Simulation summary

crystal & system & method & remark & energetically favored charge state across the whole bandgap of monolayer (ML) MoS$_{2}$ [e] \\
\hline
O(Hf)2 dangling-bond defect near the a-HfO$_{2}$/ML-MoS$_{2}$ interface & 1.2 Å into the a-HfO$_{2}$ from interface 1 & r2SCAN+rVV10 & one site in one model; shallow levels aren't counted & -1 \\